Computed values

Calculations on La3ZrSb5 [P6_3/mcm] with r2SCAN+rVV10 yield a magnetization M of 0.00 Bohr magnetons per atom.

With DFT (r2SCAN), we obtain for the (001) surface of PrScS3 [Pnma] an E_surf of 0.81 J m-2.